Simulation summary

Zr₃HfO₈ in Amm2, orthorhombic, substitutional Ta impurity at the Zr site (Ta_Zr) (site 1 of 2), 1 in every 6 substituted by DFT (PBE) → substitution energy E_sub 3.37 eV
Pb₂Li₇ in Cmmm, orthorhombic, substitutional Cd impurity at the Pb site (Cd_Pb) (next to 13 Li and 1 Pb), 1 in every 8 substituted by DFT (PBE) (remark: doubtful) → substitution energy E_sub 0.50 eV
SbVS₄ in P6̄m2, hexagonal, substitutional Hg impurity at the Sb site (Hg_Sb), 1 in every 4 substituted by MACE-MPA-0 (machine-learned potential) (remark: doubtful: it includes the strain energy of another functional's geometry) → substitution energy E_sub 1.51 eV
vacancy-ordered double perovskite Rb2TiCl6 in Fm-3m, W substituting for Ti, 1 in 4 by DFT (PBE) → substitution energy E_sub 3.94 eV
calcite-type gallium borate in R3̄c, rhombohedral, substitutional Ge impurity at the Ga site (Ge_Ga), 1 in every 8 substituted by DFT (r2SCAN) → substitution energy E_sub 3.28 eV
BeTeO₄ in I4̄, tetragonal, substitutional B impurity at the Be site (B_Be), 1 in every 5 substituted by MACE-MPA-0 (machine-learned potential) → substitution energy E_sub -0.07 eV
ScTaO₄ (scandium tantalate) in I4̄m2, tetragonal, substitutional N impurity at the O site (N_O) (next to 1 Sc and 2 Ta), 1 in every 20 substituted by revPBE (remark: doubtful: it includes the strain energy of another functional's geometry) → substitution energy E_sub 4.68 eV
MoWTe₄ in P2₁/m, monoclinic, substitutional Ta impurity at the W site (Ta_W), 1 in every 4 substituted by rVV10 → substitution energy E_sub -0.84 eV
Ga2TeSe in P-6m2, S substituting for Te, 1 in 8 by PBE+D3(BJ) → substitution energy E_sub -0.86 eV
PdRuSi₄ in R3̄m, rhombohedral, substitutional Ge impurity at the Si site (Ge_Si) (10-fold site), 1 in every 16 substituted by DFT (PBE) → substitution energy E_sub 0.40 eV
Sn₃SiO₈ in Cmmm, orthorhombic, substitutional Cl impurity at the O site (Cl_O) (next to 1 Si and 2 Sn), 1 in every 16 substituted by DFT (r2SCAN) (remark: doubtful: it includes the strain energy of another functional's geometry) → substitution energy E_sub 4.70 eV
ZnCdTe₂ in P3m1, trigonal, substitutional In impurity at the Cd site (In_Cd) (site 1 of 2), 1 in every 8 substituted by DFT (PBEsol) → substitution energy E_sub 0.95 eV
Rh3Pb2Se2 in R-3m, Al substituting for Pb (6-fold site), 1 in 8 by DFT (PBEsol) → substitution energy E_sub -0.48 eV
PbSe (lead selenide) in Cmcm, orthorhombic, substitutional As impurity at the Se site (As_Se), 1 in every 12 substituted by PET-OMat-S (machine-learned potential) (remark: doubtful: it includes the strain energy of another functional's geometry) → substitution energy E_sub 1.64 eV
Al₅P₂As₃ in Cm, monoclinic, substitutional Sn impurity at the As site (Sn_As) (site 3 of 3), 1 in every 9 substituted by PW91 (remark: doubtful: it includes the strain energy of another functional's geometry) → substitution energy E_sub 2.47 eV
Mn₂SSe in R3̄m, rhombohedral, substitutional Sb impurity at the Se site (Sb_Se), 1 in every 7 substituted by DFT (PBEsol) → substitution energy E_sub 1.92 eV
Sr2TiNbO6 in I4/m, Sc substituting for Sr, 1 in 6 by AM05 (remark: doubtful: it includes the strain energy of another functional's geometry) → substitution energy E_sub 1.80 eV
CrB in Cmcm, Cu substituting for Cr, 1 in 12 by revTPSS (remark: doubtful: it includes the strain energy of another functional's geometry) → substitution energy E_sub 1.94 eV
1T-titanium disulfide, substitutional Ta impurity at the Ti site (Ta_Ti), 1 in every 9 substituted by rev-vdW-DF2 → substitution energy E_sub 0.63 eV
Si₇Ge in P4̄3m, cubic, substitutional As impurity at the Ge site (As_Ge), 1 in every 4 substituted by PET-OMat-S (machine-learned potential) → substitution energy E_sub 0.24 eV
K$_{3}$GaO$_{3}$ in C2/m, Rb substituting for K (6-fold site), 1 in 12 by DFT (PBEsol) → substitution energy E_sub 0.22 eV
CdS (cadmium sulfide) in P6₃mc, hexagonal, substitutional I impurity at the S site (I_S) (site 2 of 4), 1 in every 24 substituted by rev-vdW-DF2 (remark: doubtful: it includes the strain energy of another functional's geometry) → substitution energy E_sub 0.90 eV
Zn4TeSe3 in P-43m, In substituting for Zn, 1 in 16 by PW91 (remark: doubtful: it includes the strain energy of another functional's geometry) → substitution energy E_sub 1.27 eV
W₃TaSi₈ in Fmmm, orthorhombic, substitutional Al impurity at the Si site (Al_Si) (next to 5 Si and 5 W), 1 in every 16 substituted by PET-OMat-S (machine-learned potential) → substitution energy E_sub 0.26 eV
Ag₂SrGe₂ in I4/mmm, tetragonal, substitutional Ba impurity at the Sr site (Ba_Sr), 1 in every 5 substituted by WC (remark: doubtful: it includes the strain energy of another functional's geometry) → substitution energy E_sub 0.08 eV
SnGe in P3̄m1, trigonal, substitutional Sb impurity at the Ge site (Sb_Ge), 1 in every 18 substituted by DFT (PBE) (remark: doubtful: it includes the strain energy of another functional's geometry) → substitution energy E_sub 0.11 eV
TaTi₂LaO₈ in I4̄m2, tetragonal, substitutional Sb impurity at the Ti site (Sb_Ti) (site 1 of 2), 1 in every 6 substituted by PET-OMat-S (machine-learned potential) → substitution energy E_sub 6.84 eV
SnCdSb₂ in R3m, rhombohedral, substitutional Ga impurity at the Sn site (Ga_Sn), 1 in every 7 substituted by DFT (r2SCAN) (remark: doubtful: it includes the strain energy of another functional's geometry) → substitution energy E_sub -0.26 eV
BiSbSe₂Te in R3m, rhombohedral, substitutional Br impurity at the Te site (Br_Te), 1 in every 7 substituted by r²SCAN+D3(BJ) → substitution energy E_sub -0.04 eV
cubic strontium fluoride, substitutional S impurity at the F site (S_F), 1 in every 16 substituted by SevenNet-l3i5 (machine-learned potential) → substitution energy E_sub 6.62 eV
GaInCdSe₄ in I4̄, tetragonal, substitutional Pb impurity at the Ga site (Pb_Ga), 1 in every 5 substituted by AM05 (remark: doubtful: it includes the strain energy of another functional's geometry) → substitution energy E_sub 1.45 eV
GaInO₃ in R32, rhombohedral, substitutional Mo impurity at the In site (Mo_In), 1 in every 8 substituted by DFT (PBEsol) (remark: doubtful: it includes the strain energy of another functional's geometry) → substitution energy E_sub 0.71 eV